With r²SCAN, we obtain for orthorhombic GeV2O6 (Pnnm) a largest atomic moment of 0.72 μB, a magnetisation of 0.00 T and a lead of parallel spins over the best other order of -9.5 meV per magnetic atom.